rhombohedral Sr2Pd3Cu in R-3m; r2SCAN; nearest neighbours (Pd–Cu): 2.69 Å; nearest neighbours (Sr–Pd): 3.12 Å
trigonal Cs2NaCrH6 in P-3m1; r2SCAN; nearest neighbours (Cr–H): 1.76 Å; nearest neighbours (Na–H): 2.28 Å; nearest neighbours (Cs–H): 3.14 Å
V5NiRu6 in Immm; r2SCAN; nearest neighbours (V–Ru): 2.49 Å; nearest neighbours (Ni–Ru): 2.61 Å
tetragonal LiMnP in P4/nmm; r2SCAN; nearest neighbours (Mn–P): 2.42 Å; nearest neighbours (Li–P): 2.56 Å
NiPdUO6 in P42nm; r2SCAN+U; nearest neighbours (Pd–O): 1.99 Å; nearest neighbours (Ni–O): 2.04 Å; nearest neighbours (U–O): 2.07 Å
FeZr(PO4)3 in Pna21; r2SCAN+U; nearest neighbours (P–O): 1.52 Å; nearest neighbours (Fe–O): 1.94 Å; nearest neighbours (Zr–O): 2.03 Å
hexagonal GdHICl in P63mc; r2SCAN+rVV10; nearest neighbours (Gd–H): 2.26 Å; nearest neighbours (Gd–Cl): 2.82 Å; nearest neighbours (H–I): 3.10 Å
orthorhombic Ca3Zn3In8 in Immm; r2SCAN; nearest neighbours (Zn–Zn): 2.78 Å; nearest neighbours (Zn–In): 2.82 Å; nearest neighbours (In–In): 2.90 Å; nearest neighbours (Ca–Zn): 3.18 Å; nearest neighbours (Ca–In): 3.33 Å
tetragonal ScZr4Zn in P4/mmm; r2SCAN; nearest neighbours (Zr–Zn): 2.90 Å; nearest neighbours (Zr–Zr): 3.17 Å; nearest neighbours (Sc–Sc): 3.25 Å
orthorhombic GdMn12 in Imm2; r2SCAN; nearest neighbours (Mn–Mn): 2.51 Å; nearest neighbours (Gd–Mn): 3.14 Å
monoclinic C7H5NO3S in P21/c; r2SCAN+rVV10; nearest neighbours (H–N): 1.04 Å; nearest neighbours (C–H): 1.08 Å; nearest neighbours (C–O): 1.23 Å; nearest neighbours (C–C): 1.38 Å; nearest neighbours (O–S): 1.44 Å
monoclinic Bi2O2(AsO4) in P21/c; r2SCAN; nearest neighbours (As–O): 1.68 Å; nearest neighbours (Bi–O): 2.18 Å
triclinic C10H9F2N3O in P-1; r2SCAN+rVV10; nearest neighbours (C–H): 1.08 Å; nearest neighbours (C–O): 1.22 Å; nearest neighbours (C–N): 1.29 Å; nearest neighbours (C–F): 1.35 Å; nearest neighbours (C–C): 1.39 Å
monoclinic Ag3TcBr2F6 in C2/m; r2SCAN; nearest neighbours (Tc–F): 1.90 Å; nearest neighbours (Ag–F): 2.54 Å; nearest neighbours (Ag–Br): 2.56 Å
rhombohedral ordered W0.25Mo0.75 in R-3m; r2SCAN; nearest neighbours (Mo–Mo): 2.73 Å; nearest neighbours (W–Mo): 2.73 Å
orthorhombic Sc2RhIrAl4 in Amm2; r2SCAN; nearest neighbours (Ir–Al): 2.51 Å; nearest neighbours (Rh–Al): 2.51 Å; nearest neighbours (Sc–Rh): 2.66 Å; nearest neighbours (Sc–Ir): 2.69 Å